crystal & space group & method & result & measured \\
\hline
cubic Mo$_6$RuNi & Pm$\bar{3}$ & MACE-MPA-0 (machine-learned potential) & G$_{VRH}$ 86.61 GPa; VRH-averaged elastic modulus E 234.6 GPa; c$_{11}$ 425.5 GPa; c$_{12}$ 189.4 GPa; c$_{44}$ 70.26 GPa; isotropic Poisson ratio (VRH) 0.354 & - \\
monoclinic BiSb$_3$Te$_6$ & Pm & PET-OMAD-S+D3(BJ) (machine-learned potential) & G$_{VRH}$ 20.39 GPa; VRH-averaged elastic modulus E 53.37 GPa; isotropic Poisson ratio (VRH) 0.309 & Bi0.5Sb1.5Te3 (alloy, R-3m): shear modulus = 21.1 GPa (initial sample before powdering, 4 mass% excess Te, ultrasonic), Young's modulus = 48 GPa (polycrystal, ball milled, spark plasma sintered, grain size about 0.5 um, PEM), Poisson's ratio = 0.28 (polycrystal, melt spun, plasma activated sintered) \\
monoclinic SrGdO$_4$ & Cm & MACE-MPA-0 (machine-learned potential) & G$_{VRH}$ 28.44 GPa; VRH-averaged elastic modulus E 75.43 GPa; isotropic Poisson ratio (VRH) 0.326; longitudinal acoustic velocity (polycrystalline average) 4.490 km/s; polycrystalline transverse sound velocity 2.280 km/s; Debye temperature derived from elastic moduli 304.3 K & - \\
orthorhombic ordered Cd$_{0.25}$Hg$_{0.75}$S$_{0.25}$Se$_{0.25}$Te$_{0.5}$ & Amm2 & Stillinger-Weber (force field) & G$_{VRH}$ 18.56 GPa; VRH-averaged elastic modulus E 49.34 GPa; highest phonon frequency at q = 0 for the cell used in the calculation 340.3 cm⁻¹; Hg$_4$SSeTe$_2$–Cd$_4$SSeTe$_2$ mixing energy (Amm2 endmembers as reference) 2.154 meV atom⁻¹; isotropic Poisson ratio (VRH) 0.329; longitudinal acoustic velocity (polycrystalline average) 3.122 km/s & - \\
rhombohedral ordered Ba$_2$Si$_{0.5}$Ge$_{0.5}$ & R$\bar{3}$m & PET-OMAD-S (machine-learned potential) & G$_{VRH}$ 9.65 GPa; VRH-averaged elastic modulus E 24.26 GPa; c$_{11}$ 29.55 GPa; c$_{12}$ 8.38 GPa; c$_{13}$ 13.01 GPa; c$_{33}$ 22.27 GPa & - \\
hexagonal Mg$_3$Pt$_2$PdGa$_3$ & P$\bar{6}$2m & PET-MAD-S 1.6 (machine-learned potential) & G$_{VRH}$ 25.62 GPa; VRH-averaged elastic modulus E 70.96 GPa; c$_{11}$ 128.4 GPa; c$_{12}$ 88.07 GPa; c$_{13}$ 93.90 GPa; c$_{33}$ 116.0 GPa & - \\
monoclinic ordered Ta$_{1.5}$Nb$_{0.5}$GaB & Cm & PET-OMat-S (machine-learned potential) & G$_{VRH}$ 95.26 GPa; VRH-averaged elastic modulus E 239.5 GPa; highest phonon frequency at q = 0 for the cell used in the calculation 691.5 cm⁻¹; Ta$_2$GaB–Nb$_2$GaB mixing energy (R3m endmembers as reference) 1.633 meV atom⁻¹; isotropic Poisson ratio (VRH) 0.257; longitudinal acoustic velocity (polycrystalline average) 5.186 km/s & - \\
monoclinic Ag$_2$HgSiSeTe$_3$ & Cm & PBEsol & G$_{VRH}$ 13.06 GPa; VRH-averaged elastic modulus E 35.49 GPa; isotropic Poisson ratio (VRH) 0.359; longitudinal acoustic velocity (polycrystalline average) 3.023 km/s; polycrystalline transverse sound velocity 1.419 km/s; Debye temperature derived from elastic moduli 154.8 K & - \\